MgCdZn6S8 (P-42m), neutral Zn vacancy (site 1 of 3), 32-atom cell | DFT-LDA (remark: doubtful: the moment doesn't fit the electron count, so bands are partly filled on this k-mesh) | calculated maximum bandgap in the neighbourhood of the Fermi energy: 1.834 eV | calculated HOMO-LUMO energy gap ΔE<sub>HL</sub>: 0.000 eV
YPd5Ga (P4/mmm), Sn substituting for Ga, 1 in 4 | r2SCAN meta-GGA | substitutional energy: 0.16 eV
rhombohedral LaAlO<sub>3</sub> (R-3c), ruthenium-on-aluminum substitution (Ru<sub>Al</sub>), 1 in 8 | r2SCAN meta-GGA | a-axis lattice constant: 5.420 Å | cell length c: 13.13 Å | average bond length at the dopant site (6 nearest neighbors): 2.019 Å | per-atom volume change ΔV/V<sub>0</sub>: 2.099 %
BaSn2O3 (C2/c), H substituting for O (site 2 of 2), 1 in 18 | HSE06 hybrid DFT | calculated maximum bandgap in the neighbourhood of the Fermi energy: 1.216 eV | calculated HOMO-LUMO energy gap ΔE<sub>HL</sub>: 0.000 eV
Ti3Ag3S8 (R-3m), neutral S vacancy (next to 1 Ag and 3 Ti), 28-atom cell, from the pure elements | GAM (remark: doubtful: it includes the strain energy of another functional's geometry) | formation energy: 1.60 eV
cubic Ir<sub>4</sub>Cu<sub>3</sub>O<sub>12</sub> (iridium copper oxide) (Im-3) | r2SCAN-L | electronic DOS in a window of about ±0.4 eV centered on the Fermi energy: 0.777 states/eV per atom
(100)-oriented tetragonal Fr<sub>2</sub>WOCl<sub>5</sub> surface (I4mm), 14.3 Å film | r2SCAN+rVV10 | electronic DOS in a window of about ±0.2 eV centered on the Fermi energy: 0.510 states/eV per atom
AlB2-type ZrB<sub>2</sub>, tungsten-on-zirconium substitution (W<sub>Zr</sub>), 1 in 8 | TM (remark: doubtful: it includes the strain energy of another functional's geometry) | substitutional energy: 2.62 eV
hexagonal perovskite Ba<sub>5</sub>Ta<sub>4</sub>O<sub>15</sub> | revPBE0 | calculated maximum bandgap in the neighbourhood of the Fermi energy: 5.362 eV | calculated HOMO-LUMO energy gap ΔE<sub>HL</sub>: 5.362 eV [expt.: band gap 3.9 eV (layered perovskite type, powder)]
Pb4SnSe2Te3 (C2/m), (010) surface, 8.9 Å film | HSE06 hybrid DFT | calculated minimum direct band gap: 1.500 eV
(100)-oriented tetragonal Ca<sub>4</sub>BiTe<sub>2</sub>Br surface (I4/mmm), 15.7 Å film | GAM | EA: 2.75 eV
orthorhombic Al<sub>3</sub>BP<sub>3</sub>As (Pmm2), selenium-on-arsenic substitution (Se<sub>As</sub>), 1 in 4 | HSE06 hybrid DFT (remark: doubtful) | total spin magnetic moment of the cell: 0.000 Bohr magnetons | max. atomic spin moment m<sub>s</sub>: 0.000 Bohr magnetons
orthorhombic Bi<sub>2</sub>Sb<sub>2</sub>SeTe<sub>5</sub> (Imm2) | DFT (PBEsol) (remark: doubtful: the cell and its end members may not have kept one structure) | formation energy referenced to the Imm2 phases of Sb<sub>4</sub>SeTe<sub>5</sub> and Bi<sub>4</sub>SeTe<sub>5</sub>: 0.772 meV per atom
RhPt3Pd3 (R-3) | DFT (PBEsol) | electronic DOS in a window of about ±0.4 eV centered on the Fermi energy: 1.598 states/eV per atom
trigonal Ag<sub>2</sub>Cu intermetallic (P3m1), cadmium-on-silver substitution (Cd<sub>Ag</sub>) (site 3 of 6), 1 in 24 | DFT (PBEsol) | electronic DOS in a window of about ±0.4 eV centered on the Fermi energy: 0.271 states/eV per atom
tetragonal Ba<sub>2</sub>Pd<sub>3</sub>AgSb<sub>4</sub> (barium palladium silver antimonide) (P-4m2), neutral barium self-interstitial (Ba<sub>i</sub>), 30-atom cell | r2SCAN meta-GGA | displacement d<sub>max</sub> of the most displaced host atom: 1.455 Å
Ta4Mo3Ir (Pmmm) | PET-OMAD-S (machine-learned potential) | mean atomic volume: 16.2 Å³/atom
Ni2AuIn2 (P3m1), Ag substituting for Ni (next to 6 Au, 2 In and 3 Ni), 1 in 12 | TM | electronic DOS in a window of about ±0.4 eV centered on the Fermi energy: 0.541 states/eV per atom
rhombohedral VCo<sub>2</sub>Si<sub>3</sub> (vanadium cobalt silicide) (R3m), iridium-on-cobalt substitution (Ir<sub>Co</sub>) (next to 5 Si and 3 V), 1 in 8 | DFT (PBEsol) | electronic DOS in a window of about ±0.4 eV centered on the Fermi energy: 0.517 states/eV per atom
LiMnO2 (Fddd), neutral O interstitial, 32-atom cell | DFT (PBEsol) | total spin magnetic moment of the cell: 0.000 Bohr magnetons | max. atomic spin moment m<sub>s</sub>: 3.152 Bohr magnetons
tetragonal Cs<sub>2</sub>MgBr<sub>4</sub> (cesium magnesium bromide) (I4/mmm), (100)-oriented surface, 10.7 Å film | HSE06 hybrid DFT | ionization potential: 6.13 eV
Sc2Fe4SiGeC2 (Amm2) | SevenNet-l3i5 (machine-learned potential) | polycrystalline shear modulus in the Voigt-Reuss-Hill approximation: 49.81 GPa | E<sub>Hill</sub>: 134.3 GPa | highest zone-center phonon frequency of the computed cell: 986.2 cm^-1 | formation energy referenced to the Cmcm phases of ScFe<sub>2</sub>SiC and ScFe<sub>2</sub>GeC: -0.328 meV per atom | ν<sub>VRH</sub>: 0.348 | longitudinal wave velocity of the polycrystalline aggregate: 6.082 km/s
cubic Ba<sub>2</sub>YNbO<sub>6</sub> (barium yttrium niobium oxide) (Fm-3m), (110)-oriented surface, 8.9 Å film | r2SCAN meta-GGA | γ<sub>surf</sub>: 1.43 J/m2
W3MoS6Te2 (P3m1), neutral S vacancy (site 2 of 6), 36-atom cell | r2SCAN+D3(BJ) | average outward displacement of the defect's nearest neighbors: -0.015 Å | displacement d<sub>max</sub> of the most displaced host atom: 0.062 Å